DFT-r2SCAN run on KHg2F8 (P-1) finished: V/N = 15.1 Å^3/atom
DFT-r2SCAN run on Ti8FeAu3 (P4/mmm), 57Fe Mössbauer spectrum finished: Fe isomer shift relative to α-Fe = -0.27 mm/s, Fe Mössbauer ΔEQ = 0.01 mm/s, main component Vzz of the EFG tensor at Fe = 0.05 ×10²¹ V/m², η of the EFG at Fe = 0.00
DFT-r2SCAN run on Au2GaSr (R-3m) finished: Im ε_inter at ħω = 3 eV = 5.6, Im ε_inter at ħω = 5 eV = 4.4
DFT-r2SCAN run on Na2TlYF8 (Pmmm) finished: V/N = 13.0 Å^3/atom
DFT-r2SCAN run on Ca2NiIrZn (Imm2) finished: Im ε_inter at ħω = 0.5 eV = 46, Im ε_inter at ħω = 0.75 eV = 27, Im ε_inter at ħω = 1 eV = 18, Im ε_inter at ħω = 1.25 eV = 25, Im ε_inter at ħω = 1.5 eV = 22, Im ε_inter at ħω = 2 eV = 13
DFT-r2SCAN run on SrPd9Al2 (I41/amd) finished: Pd 4d orbital occupancy per atom = 9.4, occupied Pd 4d band center relative to the Fermi level = -2.72 eV, Al 3p orbital occupancy per atom = 2.0, occupied Al 3p band center relative to the Fermi level = -3.79 eV
r2SCAN+rVV10 shifted to the HSE06 gap run on Nd2PaRb2Se6 (C2/m) finished: refractive index n (λ → ∞) = 2.18, optical dielectric constant = 4.74, optical constant n at 589 nm = 2.42, Δn (long-wavelength limit) = 0.181, Δn at 589 nm = 0.407, direct absorption edge (α = 1 μm⁻¹) = 2.09 eV
DFT-r2SCAN run on ScAg2Zn9 (R-3m) finished: spectral reflectance R(λ) at 450 nm = 64 %, spectral reflectance R(λ) at 550 nm = 58 %, spectral reflectance R(λ) at 633 nm = 59 %, spectral reflectance R(λ) at 650 nm = 59 %